At the MVS level, ordered GaP0.875As0.125 (R3) shows a theoretical widest gap near the Fermi level of 0.909 eV and a theoretical gap between filled and empty levels of 0.909 eV.
At the r²SCAN level, a neutral Ga vacancy (site 2 of 3) in Ga3Al3PAs5 (P1) (24-atom cell) (remark: doubtful: the moment doesn't fit the electron count, so bands are partly filled on this k-mesh) shows a net spin moment of the cell of 0.667 μB and a largest spin moment on one atom of 0.241 μB.
According to GGA-PBEsol, a sheet of Ge1 O6 Pd2 (C2/m) (1 monolayer) has an ionization potential of 7.9 eV.
According to r²SCAN, the (10-10) face of Lu-Rh-Sn compound LuRhSn (P-62m) (slab thickness = 13.0 Å) (remark: doubtful) has a density of states within about 0.2 eV of the Fermi level of 0.622 states/eV per atom.
According to r²SCAN+SOC, Pd on the Ir site (Pd_Ir) in CaZrIr4Si4 (calcium zirconium iridium silicide) (P4/mmm) (1 out of 12) has a density of states within about 0.4 eV of the Fermi level of 0.305 states/eV per atom.
At the HSE level, the (100) face of NaAcPb2S4 (sodium actinium lead sulfide) (I4/mmm) (slab thickness = 5.9 Å) shows a theoretical smallest direct gap of 2.685 eV.
At the HSE level, the (110) surface of Pd4Cu5 (I4/mmm) (22.6 Å film) shows a theoretical band gap of 0.0 eV.
According to HSE, a (010) film of As2 S1 Sc3 (t ≈ 8 Å, outermost Sc atoms replaced with Al) has a work function of 4.6 eV.
According to MACE-MPA-0 (machine-learned potential), LuYO4 (lutetium yttrium oxide) (Cm) has a bulk modulus of 160 GPa.
According to GGA-PBEsol, a (110) film of HfZrAg2 (about 7 Å thick, with Nb for the outermost Zr) has a density of states within about 0.2 eV of the Fermi level of 0.821 states/eV per atom.
At the MACE-MPA-0 (machine-learned potential) level, As substituting for Ni in NiB (Cmcm) (1 in 12) shows a substitution energy of 4.1 eV.
According to r²SCAN, Ni4CuAl3 (P4/mmm) has a formation energy of -0.5 eV/atom.
At the r²SCAN+D3(BJ) level, Br on the S site (Br_S) (site 2 of 3) in PdNb2S6 (palladium niobium sulfide) (C2/m) (1 out of 18) shows a lattice constant a of 11.96 Å, a lattice constant b of 3.292 Å, a lattice constant c of 10.06 Å, a mean distance from the doped site to its 3 nearest neighbours of 2.637 Å and a change in volume per atom of 2.065 %.
According to r²SCAN, Ga on the Zn site (Ga_Zn) in Mg-Zn compound Mg5Zn (R32) (1 out of 8) has a substitution energy of -0.2 eV.
At the r²SCAN+SOC level, Hf6CoP2 (hafnium cobalt phosphide) (P31m) shows a density of states within about 0.4 eV of the Fermi level of 0.632 states/eV per atom.
At the r²SCAN level, Ti3Ta2NbRu6 (I4mm) shows a lattice constant a of 4.399 Å and a lattice constant c of 18.71 Å.
According to r²SCAN, neutral Mo on the Na site (Mo_Na) (site 2 of 2) in NaMoO2 (sodium molybdenum oxide) (P-1) (cell size N_atoms = 32) has a theoretical widest gap near the Fermi level of 0.704 eV and a theoretical gap between filled and empty levels of 0.000 eV.
At the GGA-PBEsol level, a neutral Al vacancy (5-fold site) in CaAgAl6 (P4/mmm) (32-atom cell) shows a density of states within about 0.4 eV of the Fermi level of 0.291 states/eV per atom.
At the r²SCAN level, a neutral N vacancy (V_N) (site 1 of 5) in Sc3In3Ga2N8 (scandium indium gallium nitride) (C2/m) (48-atom host supercell, chemical potentials taken from the elemental phases) shows a formation energy of 2.7 eV.
According to HSE, the (101) surface of Zr2Ni2Au (P4/mbm) (10.4 Å film) has a theoretical band gap of 0.0 eV.
At the HSE level, a (010) film of Nb3Pd (about 9 Å thick ({110} on the underlying cubic axes), with Cr for the outermost Nb) shows a theoretical band gap of 0.0 eV.
According to HSE, CuCd2GaTe2S2 (C2) has an electron effective mass of 0.13 m_e.
At the r²SCAN level, HfWC (hafnium tungsten carbide) (P31m) shows a formation energy of -0.5 eV/atom.
According to mBEEF, a neutral O vacancy (4-fold site) in Na4MoN2O2 (P-1) (36-atom cell, from the pure elements) (remark: doubtful: it includes the strain energy of another functional's geometry) has a formation energy of 5.3 eV.
At the r²SCAN level, the W-Mo-Al compound WMo2Al (P4_2/mmc) shows a bulk modulus of 247 GPa.
According to SOGGA, a neutral Zn vacancy (V_Zn) (8-fold site) in Y-Zn-In compound Y4Zn3In (R-3m) (32-atom host supercell, chemical potentials taken from the elemental phases) (remark: doubtful: it includes the strain energy of another functional's geometry) has a formation energy of 1.6 eV.
According to r²SCAN, the (110) face of Zr-Nb-Rh compound Zr2NbRh (P4/mmm) (slab thickness = 4.7 Å) has a density of states within about 0.2 eV of the Fermi level of 1.111 states/eV per atom.
At the r²SCAN+SOC level, Mg on the In site (Mg_In) (next to 2 As and 2 P) in As2 Ga1 In5 P4 (P-4m2) (1 out of 10) shows a substitution energy of 0.2 eV.
According to MACE-MPA-0 (machine-learned potential), Cl2 Li4 O1 (I4/mmm) has a volume of 14 Å³/atom.
At the HSE level, a neutral W vacancy (Vac_W) (next to 3 Hf, 12 V and 1 W) in Hf-V-W compound HfV8W3 (P3m1) (cell size N_atoms = 36) shows a density of states within about 0.4 eV of the Fermi level of 0.626 states/eV per atom.
According to r²SCAN+rVV10, the (110) face of Mn-Ir-Al compound MnIr2Al3 (P4/mmm) (slab thickness = 8.3 Å) has a magnetic moment of 0.6 μB/atom.
According to PBEsol+DMFT, the (010) face of V3B4 (vanadium boride) (Immm) (slab thickness = 6.0 Å) has a largest lasting moment of a d shell in the paramagnet of 0.893 μB, a largest instantaneous moment of a d shell of 2.076 μB and a mass enhancement of the quasiparticles of 1.601.